{"compound": "RuAl", "space_group": "Pm-3m", "system": "Ru vacancy", "method": "r2SCAN + defect scattering theory", "remark": "not checked against measurements", "residual resistivity in the dilute limit [μΩ cm per at.%]": 6.00}